DFT results

At the hybrid DFT (HSE06) level, Ta substituting for Zr in Zr2Pd9Al in P4/mmm (1 in 4) shows a substitution energy of 1.5 eV. At the DFT (r2SCAN) level, CaMgSn in P4/nmm shows a lattice constant a of 4.625 Å and a lattice constant c of 7.706 Å. According to hybrid DFT (HSE06), a (001)-oriented surface of Rh5Ni4 in I4/mmm (5.5 Å film) (remark: doubtful) has a work function of 4.4 eV. At the DFT (PBEsol) level, the (100) surface of Mg5In2Ga in I4/mmm (6.7 Å film) shows a calculated band gap of 0.0 eV. At the MACE-MPA-0 (machine-learned potential) level, a (10-10)-oriented surface of RhCu5 in R32 (3.8 Å film) shows a surface energy of 1.6 J/m2. According to DFT (r2SCAN), SrSiS3 in Pm-3m has a Poisson's ratio (Hill average) of 0.258, a longitudinal speed of sound in a polycrystal of 6.174 km/s, a transverse speed of sound in a polycrystal of 3.529 km/s and an elastic Debye temperature of 428.9 K. According to DFT (PBEsol), Sc4CoCu3 in P4/mmm (remark: without LO-TO splitting) has a top optical phonon of 278 cm-1. According to AK13, a substitutional Ge impurity at the P site (6-fold site) in CsRbAuP in Amm2 (1 in 8) has a net spin moment of the cell of 1 μB and a largest spin moment on one atom of 0.254 μB. According to hybrid DFT (HSE06), a substitutional P impurity at the Si site in a sheet of silicon carbide (SiC) (2.78% P) has an ionization energy of 3.3 eV. According to DFT (PBEsol), TiPt5P in P4/mmm has a volume of 15 Å³/atom. At the DFT (LDA) level, Ni6CuGe in P-6m2 shows a density of states within about 0.4 eV of the Fermi level of 1.310 states/eV per atom, a spin polarisation near the Fermi level of -24.63 % and a largest spin moment on one atom of 0.265 μB. At the DFT (PBEsol) level, a substitutional Ge impurity at the Te site in B8 magnesium telluride (6.25% Ge) (remark: doubtful: the moment doesn't fit the electron count, so bands are partly filled on this k-mesh) shows a net spin moment of the cell of 1.88 μB and a largest spin moment on one atom of 0.597 μB. At the DFT (r2SCAN) level, a substitutional In impurity at the Zn site in La2Rh3Zn in R-3m (1 in 4) shows a density of states within about 0.4 eV of the Fermi level of 0.454 states/eV per atom. At the DFT (r2SCAN) level, a neutral Co vacancy in Fe2CoPt9 in P4/mmm (48-atom cell, from the pure elements) (remark: not the ground state) shows a defect formation energy of 1.0 eV. At the HSE12s level, a (110)-oriented surface of cobalt chromate (CoCrO4) in Cmcm (8.9 Å film) shows a net moment of 0.7 μB/atom. At the DFT (PBEsol) level, the (001) surface of Mn2Fe5 in P-1 (12.3 Å film) shows a calculated band gap of 0.0 eV. At the DFT (PBEsol) level, a substitutional Ti impurity at the vanadium site in magnesium orthovanadate (Mg3V2O8) in R-3m (1 in 4) shows a net spin moment of the cell of 1 μB and a largest spin moment on one atom of 0.177 μB. At the r2SCAN+rVV10+SOC level, a neutral Pt vacancy in BaPtSn3 in I4mm (25-atom cell) shows a density of states within about 0.4 eV of the Fermi level of 0.342 states/eV per atom. According to hybrid DFT (HSE06), a substitutional Ti impurity at the vanadium site (site 1 of 2) in Ta3NbV2C6 in P4mm (1 in 8) has a substitution energy of -1.5 eV. At the HISS+SOC level, a (11-20)-oriented surface of Cs2Y2S3Te in P3m1 (10.3 Å film) shows an electron affinity of 1.5 eV. At the HSE12 level, a (001)-oriented surface of Sn2HgBi2 in P-1 (5.7 Å film) (remark: doubtful) shows a density of states within about 0.2 eV of the Fermi level of 0.455 states/eV per atom. At the hybrid DFT (HSE06) level, a (100)-oriented surface of ErIr2Si2 in I4/mmm (4.0 Å film) shows a net moment of 0.7 μB/atom. According to DFT (PBEsol), TiCr3CuTe8 in R3m has an energy of formation of -0.3 eV/atom. At the PET-OMAD-S+D3(BJ) (machine-learned potential) level, a (11-20)-oriented surface of ZnAlAsS in R3m (3.9 Å film) shows a surface energy of 0.8 J/m2. According to r2SCAN+rVV10, the (110) surface of RhCo in I41/amd (7.7 Å film) has a net moment of 1.6 μB/atom. At the EV93 level, the (10-10) surface of BaMnP2Se8 in P-3 (5.3 Å film) shows a largest spin moment on one atom of 3.741 μB. At the vdW-DF2 level, SrAuSn in Cmcm shows a density of states within about 0.4 eV of the Fermi level of 0.605 states/eV per atom. At the r2SCAN+D3(BJ) level, Ta2WVS8 in Pmm2 shows a net moment of 0.2 μB/atom. At the TPSS level, a neutral vacant Sn site in AgAlSnSe4 in Imma (28-atom cell, from the pure elements) (remark: doubtful: it includes the strain energy of another functional's geometry) shows a defect formation energy of 3.6 eV. At the DFT (r2SCAN) level, neutral H at an interstitial site in MgY3Sc3Se8 in R-3m (30-atom cell) shows a density of states within about 0.4 eV of the Fermi level of 0.304 states/eV per atom. At the hybrid DFT (HSE06) level, InAl4Sb5 in I-4m2 shows a lattice constant a of 4.415 Å, a lattice constant c of 31.20 Å, a density of 4.541 g/cm³, a mean distance to the nearest neighbour of 2.690 Å and a shortest distance between two atoms of 2.673 Å. At the DFT (PBEsol) level, Ba3CaZn4Sn4 in C2/m shows a density of 5.689 g/cm³, a mean distance to the nearest neighbour of 2.936 Å, a lattice constant a of 20.36 Å, a lattice constant b of 4.627 Å, a lattice constant c of 8.008 Å and a β of the conventional cell of 113.1 °.